Calculated properties

methylated amorphous SiO2 (a model of SiOCH), with 2.8 Si-CH3 and 1.4 OH per nm², WCl5 adsorbed, 1.45 nm² cell by transition-state theory on rev-vdW-DF2//r²SCAN+rVV10 (remark: not checked against measurements; one patch of a glass that a learned potential made; the slab may have a lower form) -> Arrhenius E_a for molecular desorption at 250 °C 0.64 eV, common logarithm of k_des in s⁻¹ for the molecularly adsorbed species leaving intact at 150 °C 10.0, common logarithm of k_des in s⁻¹ for the molecularly adsorbed species leaving intact at 250 °C 11.4, common logarithm of k_des in s⁻¹ for the molecularly adsorbed species leaving intact at 350 °C 12.4, common logarithm of k_des in s⁻¹ for the molecularly adsorbed species leaving intact at 450 °C 13.1